{"compound": "Fe3Hf2As2", "space_group": "#160", "method": "HSE06", "average volume per atom [Å³ per atom]": 14.0}
{"compound": "cubic SrTiO3", "space_group": "Pm-3m", "method": "revTPSS", "median energy of optical excitations [eV]": 5.679}
{"compound": "Sc3TiNiPt", "space_group": "P4/mmm", "system": "1 + 1 superlattice", "method": "GGA-PBEsol", "remark": "doubtful", "magnetization M [μB/atom]": 0.00}
{"compound": "Cd2MgCaSr2Sb2As2", "space_group": "#8", "method": "HLE16", "electron effective mass [m_0]": 0.39}
{"compound": "Pb3In3Ir4", "space_group": "#10", "system": "(1+1) SL", "method": "HISS+SOC", "DOS within ~0.4 eV of EF [states/eV per atom]": 0.338}
{"compound": "MgMnMo2O8", "space_group": "P-1", "system": "2 + 2 superlattice", "method": "GGA-PBEsol", "remark": "not the ground state", "largest on-site spin moment [μB]": 4.135}
{"compound": "Cr2Hf", "space_group": "#227", "method": "r²SCAN", "Poisson's ratio (Hill)": 0.342, "longitudinal wave speed cL in a polycrystal [km s⁻¹]": 5.279, "transverse sound velocity vt of the polycrystalline aggregate [km s⁻¹]": 2.588, "Debye temperature from elastic constants [K]": 353.8}
{"compound": "SrH2S2", "system": "two-dimensional structure, parallel bilayer, H-on-S stacking", "method": "HSE06+D3", "calculated Eg (direct) [eV]": 4.874, "binding energy per unit area between the two layers [J/m²]": 0.189}